First-principles data

Crystal, System, Functional, Remark, Result
otherwise H-terminated Si(110), "band of the bend of SiH bonded to Ge and two Si (2 modes per cell) at the reacting site after the step Br* + H* → HBr(g) (at two bonded surface atoms (Ge-Br and Ge-H)), 1.3 nm² supercell", rev-vdW-DF2, not checked against measurements; the product may have lower forms, "infrared intensity (per cell, field normal to the surface) 2.0 km/mol"
α-cristobalite SiO2(101) surface with 4.9 single silanol groups per nm², "band of the O-H stretch of OH bonded to Si (2 modes per cell) at the reacting site before the step O-SiMe3* + [AlMe2(OiPr)]2 → O-Al2Me3(OiPr)2* + SiMe4 (earlier: SiMe3(NMe2) binds at O-H and loses NMe2 as HNMe2), 1.6 nm² supercell", GGA-PBEsol, not checked against measurements, "infrared intensity (per cell, field normal to the surface) 35 km/mol"
aminated monoclinic HfO2(001) with 3.8 bridging NH2 and 3.8 bridging OH per nm², "band of the bend of OH bonded to three Hf (mixed with the twist of NH2 bonded to two Hf; the lower in wavenumber of 2 such; one mode per cell) at the reacting site after the step N-H* + HfCl4 → N-HfCl3* + HCl, 1.1 nm² supercell", GGA-PBEsol, "not checked against measurements; the product may have lower forms; rough, from few k-points", "infrared intensity (per cell, summed over both in-plane directions) 20 km/mol"
pristine W(110), "band of the bend of CH bonded to two C and two W (mixed with the bend of CH bonded to two C and three W; the 4th highest in wavenumber of 5 such; one mode per cell) at the reacting site after the step RuCp2 → Ru(C5H5)* + C5H5*, 1.1 nm² supercell", GGA-PBEsol, not checked against measurements; the product may have lower forms, "infrared intensity (per cell, field normal to the surface) 2.6 km/mol"
"Ru(0001) + 1/4 ML O (hcp hollows, 2×2)", "band of the C-H stretch of CH3 bonded to three Ru (the higher in wavenumber of 2 such; one mode per cell) at the reacting site after the step AlMe3 → AlMe2* + Me*, 1.0 nm² supercell", r2SCAN+rVV10, not checked against measurements; the product may have lower forms, "infrared intensity (per cell, field normal to the surface) 0.8 km/mol"
amorphous InGaZnO4 surface with 6.9 OH groups per nm², "band of the bend of OH bonded to Ga and In (the lower in wavenumber of 2 such; one mode per cell) at the reacting site before the step O-H* + Si(OEt)4 → O-Si(OEt)3* + EtOH, 1.2 nm² supercell", GGA-PBEsol, "not checked against measurements; one small patch, and a learned potential made the glass; less sure, as it couples to atoms that were held", "infrared intensity (per cell, field normal to the surface) 2.4 km/mol"
"hydroxylated α-Al2O3(0001), with 15.3 bridging OH per nm²", "band of the symmetric Mo-O stretch of O bonded to two Al and Mo (mixed with the skeletal bend at Al bonded to six O; bend of OH bonded to two Al; one mode per cell) at the reacting site before the step O-H* + (O)2MoF4* → (O)3MoF3* + HF (earlier: MoF6 binds at O-H and loses F as HF, then the grafted group loses F as HF to another O-H), 1.4 nm² cell", r2SCAN+rVV10, not checked against measurements, "infrared intensity (per cell, field normal to the surface) 69 km/mol"
β-Si3N4(0001) with no adsorbed species, "band of the rock of CH3 bonded to Si (the highest in wavenumber of 3 such; one mode per cell) at the reacting site after the step SiMe3(NMe2) → SiMe3* + NMe2*, 1.5 nm² supercell", r2SCAN+rVV10, not checked against measurements; the product may have lower forms, "infrared intensity (per cell, field normal to the surface) 30 km/mol"